DFT results

According to MACE-MPA-0 (machine-learned potential), Sc2TaVO8 (I-4) (under biaxial strain of -1% in the (001) plane) has an energy relative to the unstrained structure of 2.595 meV per atom and an average in-plane stress (tensile positive) of -3.776 GPa. At the PBEsol level, In2Ga3Sb5 (Imm2) (uniaxial [100] strain of -3.6%, laterally clamped) shows an energy relative to the unstrained structure of 11.71 meV per atom and a uniaxial stress (+ tensile, − compressive) of -3.363 GPa. At the PBE level, MgZnO2 (P3m1) (-4.5% biaxial (0001) strain at constant perpendicular cell length) shows an energy relative to the unstrained structure of 50.65 meV per atom and an average in-plane stress (tensile positive) of -15.89 GPa. According to PET-OMat-S (machine-learned potential), CuAu-ordered GaAlAs2 (P-4m2) (uniaxially strained by +1% along [001]) has an energy relative to the unstrained structure of 0.491 meV per atom and a uniaxial stress (+ tensile, − compressive) of 0.704 GPa. According to PBE, Sc5AlN6 (C2/m) (-1% uniaxial strain along [100]) has an energy relative to the unstrained structure of 1.436 meV per atom and a uniaxial stress (+ tensile, − compressive) of -3.985 GPa. At the MACE-MPA-0 (machine-learned potential) level, Fe2HfSi2 (Pbcm) (under biaxial strain of -1.5% in the (100) plane) shows an energy relative to the unstrained structure of 7.251 meV per atom and an average in-plane stress (tensile positive) of -6.285 GPa. According to optB88-vdW, AlNbTe4 (I222) (+6.75% [010]/[001] shear strain) has an energy relative to the unstrained structure of 4.011 meV per atom and a shear stress τ of 0.531 GPa. According to PET-OMat-S (machine-learned potential), VO2(B) (+5.4% [010]/[001] shear strain) has an energy relative to the unstrained structure of 4.956 meV per atom and a shear stress τ of 2.672 GPa. According to PET-OMat-S (machine-learned potential), K2CdSe2O6 (R-3m) (under biaxial strain of -0.5% in the (0001) plane) has an energy relative to the unstrained structure of 0.307 meV per atom and an average in-plane stress (tensile positive) of -0.577 GPa. According to PBEsol, GaAlP2 (R3m) (under biaxial strain of +1.5% in the (0001) plane) has an energy relative to the unstrained structure of 5.124 meV per atom and an average in-plane stress (tensile positive) of 2.735 GPa. At the PBE level, Ga4PAsSb2 (Pm) (+2.4% uniaxial strain along [100], other dimensions held) shows an energy relative to the unstrained structure of 3.702 meV per atom and a uniaxial stress (+ tensile, − compressive) of 2.030 GPa. At the MACE-MPA-0 (machine-learned potential) level, PdSe (P4_2/m) (uniaxially strained by +1% along [100]) shows an energy relative to the unstrained structure of 0.383 meV per atom and a uniaxial stress (+ tensile, − compressive) of 0.590 GPa. At the PET-MAD-S 1.6+D3(BJ) (machine-learned potential) level, HfZrS2Se2 (Cm) (uniaxially strained by +1.5% along [001]) shows an energy relative to the unstrained structure of 1.917 meV per atom and a uniaxial stress (+ tensile, − compressive) of 1.733 GPa. According to PBEsol, 2H-SiC (P63mc) (+3.38% shear strain between [0001] and [1-100]) has an energy relative to the unstrained structure of 5.529 meV per atom and a shear stress τ of 5.064 GPa. At the PET-OMAD-S (machine-learned potential) level, Ge5SiN8 (Pm) (+2.25% uniaxial strain along [010], other dimensions held) shows an energy relative to the unstrained structure of 7.556 meV per atom and a uniaxial stress (+ tensile, − compressive) of 8.793 GPa. At the SevenNet-l3i5 (machine-learned potential) level, MgMnCo2Ag2 (P21/m) (-0.75% uniaxial strain along [001]) shows an energy relative to the unstrained structure of 0.327 meV per atom and a uniaxial stress (+ tensile, − compressive) of -0.884 GPa. At the PBE level, MgZn3O4 (Pmm2) (+1.5% biaxial (001) strain at constant perpendicular cell length) shows an energy relative to the unstrained structure of 4.255 meV per atom and an average in-plane stress (tensile positive) of 3.763 GPa. At the Stillinger-Weber (force field) level, 8H-ZnS (under biaxial strain of +0.5% in the (10-10) plane) shows an energy relative to the unstrained structure of 0.282 meV per atom and an average in-plane stress (tensile positive) of 0.454 GPa. According to PBE+D3(BJ), Sn2S3Se (Pmc2_1) (uniaxially strained by -1.2% along [010]) has an energy relative to the unstrained structure of 1.249 meV per atom and a uniaxial stress (+ tensile, − compressive) of -1.353 GPa. At the r2SCAN level, cubic perovskite BaTiO3 (uniaxially strained by +1% along [110]) shows an energy relative to the unstrained structure of 1.178 meV per atom and a uniaxial stress (+ tensile, − compressive) of 2.945 GPa. At the PBEsol level, SnSiO4 (C2/m) (under biaxial strain of -2% in the (100) plane) shows an energy relative to the unstrained structure of 2.984 meV per atom and an average in-plane stress (tensile positive) of -1.274 GPa. According to PBE+D3(BJ), In3GaSe4 (Cm) (uniaxially strained by +2.4% along [010]) has an energy relative to the unstrained structure of 2.800 meV per atom and a uniaxial stress (+ tensile, − compressive) of 1.309 GPa. According to GFN1-xTB (tight binding), MoSSe (P-6m2) (uniaxial [0001] strain of +1%, laterally clamped) (remark: doubtful: it relaxed to a cell whose proportions differ from the given one's by over 8%) has an energy relative to the unstrained structure of 0.467 meV per atom and a uniaxial stress (+ tensile, − compressive) of 0.722 GPa. According to SevenNet-0 (machine-learned potential), Si2GeSn (Pmma) (uniaxially strained by +1.6% along [100]) has an energy relative to the unstrained structure of 1.066 meV per atom and a uniaxial stress (+ tensile, − compressive) of 0.883 GPa.